Calculated properties

formula, symmetry, case, theory, lattice parameter a [Å], lattice parameter c [Å], average nearest-neighbor distance at the 4-coordinate dopant site [Å], relative change in mean atomic volume [%]
MgCd2Zn3O6, P3m1, "Al substituting for Zn (site 3 of 3), 11.1% Al", GGA-PBE, 3.369, 16.73, 1.825, -0.790